Computed values

* gaseous SeI4, name: selenium tetraiodide: ωB97X-D3(BJ) Hirshfeld charge q(Se) 0.29 e, lowest I Hirshfeld atomic charge -0.25 e, highest Hirshfeld charge on any I atom 0.10 e
* gaseous SeH(SH), name: hydrido(sulfanyl)selenium: ωB97X-D3(BJ) Hirshfeld charge q(Se) -0.02 e, Hirshfeld charge on the terminal H atom bonded to the central Se 0.04 e, Hirshfeld (stockholder) charge of the sulphanyl (SH) ligand -0.03 e
* gaseous SeMe(vinyl)⁻, doublet, in loosely held pieces, anion of: methyl(vinyl)selenium: ωB97X-D3(BJ) (remark: the ion is at best metastable) Hirshfeld charge q(Se) -0.58 e, unpaired spin population on selenium from Hirshfeld analysis 0.00
* gaseous Se(vinyl)⁻, singlet, anion of: vinylselenium: ωB97X-D3(BJ) Hirshfeld charge q(Se) -0.63 e, Hirshfeld charge on the vinyl group -0.37 e
* gaseous SeF2⁺, doublet, cation of: selenium difluoride: ωB97X-D3(BJ) Hirshfeld charge q(Se) 0.99 e, Hirshfeld (stockholder) charge of each F atom 0.01 e, unpaired spin population on selenium from Hirshfeld analysis 0.79, Hirshfeld Nα − Nβ for each F atom 0.10
* gaseous SeOF, name: fluorooxoselenium: ωB97X-D3(BJ) Hirshfeld charge q(Se) 0.46 e, Hirshfeld charge q(O) -0.28 e, Hirshfeld charge q(F) -0.18 e, unpaired spin population on selenium from Hirshfeld analysis 0.57, unpaired spin population on oxygen from Hirshfeld analysis 0.39, unpaired spin population on fluorine from Hirshfeld analysis 0.05
* gaseous SeOBr2⁻, doublet, anion of: dibromooxoselenium: ωB97X-D3(BJ) Hirshfeld charge q(Se) 0.30 e, Hirshfeld charge q(O) -0.34 e, Hirshfeld (stockholder) charge of each Br atom -0.48 e, unpaired spin population on selenium from Hirshfeld analysis 0.56, unpaired spin population on oxygen from Hirshfeld analysis 0.39, Hirshfeld Nα − Nβ for each Br atom 0.03
* gaseous SeHPh⁺, doublet, cation of: hydrido(phenyl)selenium: ωB97X-D3(BJ) Hirshfeld charge q(Se) 0.40 e, Hirshfeld charge on the terminal H atom bonded to the central Se 0.10 e, Hirshfeld charge on the phenyl ligand 0.50 e, unpaired spin population on selenium from Hirshfeld analysis 0.51, integrated spin density on the monoatomic H ligand of the central Se (Hirshfeld partitioning) 0.01, Hirshfeld spin population on the phenyl ligand 0.48